Computed values

We ran DFT (r2SCAN) on a Zn atom (bonded to 5 O; 3.44 Å from the defect) at an O vacancy holding one H (charge +1; as H on metal; the missing O was bonded to 2 In and 1 Ga; nearest metals Ga at 1.9 Å, In at 2.0 Å, In at 2.4 Å, Ga at 3.3 Å and Zn at 3.4 Å) in a-InGaZnO4 model prepared by cooling at 3 K/ps (remark: not checked against measurements; a learned potential made the glass; without the cell's charged background, about 0.2 eV higher per unit of positive charge; with the core hole its sign may differ) and found that its initial-state zinc 1s core-electron binding energy minus its mean value in the film without defects is 0.45 eV and its initial-state chemical shift of the Zn 1s XPS binding energy from the same atom's defect-free value is 0.06 eV.